Formula	Symmetry	Functional	Result
CuMnO(PO4)	C2/c	r²SCAN	average volume per atom 11.0 Å^3/atom
SrCrAs	P4/nmm	HSE06	HSE06 band gap 0.20 eV